DFT results

When an m-Hf<sub>0.5</sub>Zr<sub>0.5</sub>O<sub>2</sub> (110) slab in vacuum (P21/c, 8 cation layers) (Hf/Zr in alternate layers, double-sided adsorption, 1 HCl per side, cell area 38 Å²) is calculated with one-shot HSE06 on r2SCAN+rVV10 orbitals and geometries (remark: this method missed its lab check; sensitive to the arrangement of H; the k-mesh can miss a band edge), the depth of the bulk valence band maximum below the higher of the two surface vacuum levels is 8.95 eV and the bulk-referenced ionization potential on the side with the lower vacuum level is 8.82 eV.